DFT results

We ran RPBE on intermetallic CoAu2Cu (C2/m) and found that its bulk elastic modulus is 142 GPa. When Bi2TaNbO8 (bismuth tantalum niobium oxide) (Pm) (-3% axial strain in the [100] direction) is calculated with DFT-PBEsol, the a-axis lattice constant is 4.423 Å, the b is 3.213 Å, the c is 11.47 Å, the ρ is 8.347 g/cc, the average nearest-neighbor distance ⟨d_NN⟩ is 2.049 Å and the shortest Ta–neighbor distance in the first coordination shell is 1.902 Å.